formula	case	functional	remark	result
Ca+Si co-substituted GaN in the zinc blende structure (cation site fractions: Ca 16.7%, Si 16.7%)	stress-free, one quasi-random Ga32Ca8Si8N48 cell	HSE06 on r2SCAN+rVV10 geometries	not checked against measurements	highest filled level relative to the wurtzite phase's (aligned at the anions) -0.15 eV; lowest empty level relative to the wurtzite phase's (aligned at the anions) -0.10 eV
Cu(111): cyclo[CH(O)CHCHCHCHCHCHCH]* → cyclo[CHCHCHCHCHCHCHCH]* + O*	-	optB88-vdW//rev-vdW-DF2	the same calculation in rev-vdW-DF2 missed its lab check	activation barrier from the adsorbed reactant 0.20 eV
amorphous indium gallium zinc oxide with an atomic ratio of In:Ga:Zn = 2:3:1	O atom (bonded to 1 In, 1 Ga and 2 Zn; 3.76 Å from the defect) at interstitial H (charge +1; as a hydroxyl; nearest metals Ga at 2.4 Å, Ga at 2.7 Å, In at 2.7 Å, Zn at 2.8 Å and Ga at 2.9 Å)	HSE06 on r2SCAN geometries	such values missed their lab check; a learned potential made the glass	quadrupole coupling C_Q of ¹⁷O 2.95 MHz
gaseous C2HF3	name: trifluoroethylene	CCSD(T)//ωB97X-D3(BJ)	the ion is at best metastable	adiabatic electron affinity -0.66 eV
amorphous InGaZnO4 of low density (4.75 g/cm³)	O atom (bonded to 2 In and 1 Ga; 2.97 Å from the defect) at an O vacancy holding one H (charge +1; as H on metal; the missing O was bonded to 2 In and 1 Ga; nearest metals Ga at 1.9 Å, In at 2.1 Å, In at 2.5 Å, Ga at 3.3 Å and In at 3.7 Å)	r²SCAN	such values missed their lab check; a learned potential made the glass	quadrupole coupling C_Q of ¹⁷O 4.77 MHz; field-gradient asymmetry η 0.71
AlCl* → Al* + Cl* on CoAl(110) (Al/Co termination)	-	r2SCAN+rVV10//rev-vdW-DF2	the same calculation in rev-vdW-DF2 missed its lab check; the slab's lower magnetic state isn't used	activation barrier from the adsorbed reactant 1.08 eV; energy of the transition state relative to the gas-phase reactant -2.45 eV
Pca2_1 HfO2 (001) slab in vacuum (6 cation layers)	polar axis c, 1×2 cell, with 1 × (O²⁻ added on the positive face and O²⁻ taken off on the negative face) per 52 Å² cell	one-shot HSE06 on r2SCAN+rVV10 orbitals and geometries	not checked against measurements; the k-mesh can miss a band edge	ionisation energy (polarization's positive face) 8.33 eV; ionisation energy (polarization's negative face) 8.85 eV; electron affinity (polarization's positive face) 2.96 eV; electron affinity (polarization's negative face) 3.48 eV; theoretical band gap (counting any surface states) 5.37 eV
one Ag atom on free-standing pristine monolayer 1H-MoS2, at 4% biaxial tension	-	rev-vdW-DF2 on r2SCAN+rVV10 geometries	not checked against measurements	barrier to pass through the sheet from where it lands 3.42 eV
rutile TiO2	(100) film at +0.5% biaxial strain, space group C2, the ideal rutile cell's axes	PBEsol	not checked against measurements; its symmetry isn't settled	lattice constant a 4.566 Å; lattice constant b 4.616 Å; lattice constant c 2.954 Å; volume per formula unit 31.13 Å³
Al(CH3)I* dissociation into AlI* and CH3* on the Al/Sc-terminated Al3Sc(111) surface	-	RPBE//rev-vdW-DF2	this method puts whole depositions too far uphill	reaction energy (each species adsorbed separately) 0.35 eV
yttrium-doped tetragonal ZrO2 (space group P42/nmc) with Y on 6.25% of its cation sites and compensating vacancies on 1.56% of its O sites	clamped to the polar phase's (001) plane at +2% biaxial strain, in its own lowest orientation, one quasi-random Zr30Y2O63 cell	r2SCAN+rVV10	the tetragonal cell is distorted, and is tetragonal only on average	mean Bader charge of Y 2.27 e; mean Bader charge of Zr 2.68 e; mean Bader charge of O -1.35 e
hydrolysis of the Si–H bond of the silicon cluster model Si(SiH3)2(OH)-H in water	3 further explicit waters, in pure water, associative path	PBE0-D3(BJ)/SMD//B3LYP-D4	this method missed its lab check; the change with temperature is unreliable	log10 of the Eyring rate per bond in s⁻¹ (80 °C, in pure water) -1.9; log10 of the Eyring rate per bond in s⁻¹ (160 °C, in pure water) -0.8
gaseous MnBr(CO)2⁺	sextet, cation of: bromodicarbonylmanganese	ωB97X-D3(BJ)	-	Mn-Br distance 2.271 Å; Mn-C distance (center to ligand) 2.285 Å; smallest Br-Mn-C angle 121 degrees; largest Br-Mn-C angle 123 degrees; C-Mn-C angle 116 degrees
the gas-phase reaction Ti(NMe2)3(OPh) → Ti(NMe2)3 + OPh	-	a collision-limit estimate on ωB97M(2)//PBE0-D3(BJ)	not checked against measurements	log10 of an upper bound on the high-pressure rate constant in s⁻¹ (200 °C) -24.3; log10 of an upper bound on the high-pressure rate constant in s⁻¹ (300 °C) -16.6; log10 of an upper bound on the high-pressure rate constant in s⁻¹ (400 °C) -11.2
amorphous In2O3	In atom (neighbours O at 2.08, 2.19, 2.21, 2.23 and 2.48 Å; H at 1.82 Å; nearest metal In at 3.29 Å; 1.82 Å from the defect) at interstitial H (charge -1; as H on metal; nearest metals In at 1.8 Å, In at 2.0 Å, In at 3.1 Å, In at 3.4 Å and In at 3.4 Å)	LAK on r2SCAN geometries	such values missed their lab check, which had only other elements; a learned potential made the glass; usually not the lowest form at this charge; includes a lasting rearrangement of the glass	quadrupole coupling C_Q of ¹¹⁵In -320 MHz; field-gradient asymmetry η 0.82
Mo(CH3)Cp2Cl adsorbed on Mo(110)	-	optB88-vdW//rev-vdW-DF2	the same calculation in rev-vdW-DF2 missed its lab check; some starts fell apart, so it may be short-lived	formation energy (against Mo(s), CH4(g), HCl(g) and H2(g)) 6.79 eV